crystal; symmetry; system; functional; volume [Å3/atom]
Sc2VTe5; Pc; -; r2SCAN+rVV10; 28.3
K2HgSn; P6_3/mmc; -; r2SCANh; 35.5
InMo3F12; P2_1/c; -; DFT (r2SCAN); 14.3
LaGa2P3; Pm; no spin; r2SCAN+rVV10; 22.6
Sc2SnO2; I4/mmm; -; DFT (r2SCAN); 17.1
FePo2; P-3m1; -; r2SCAN+rVV10; 27.4
La2Ge2VN5; P-42_1m; -; DFT (r2SCAN); 16.2
PKU-5 (Al4B6O15); -; -; DFT (r2SCAN); 9.8
FeTi2O6; P4_2/mnm; -; r2SCAN+U; 10.4
V2Pd3; Immm; -; DFT (r2SCAN); 14.5
SrAuSnF7; P1; -; DFT (r2SCAN); 16.3
CSb7; P2/m; -; r2SCAN+rVV10; 28.2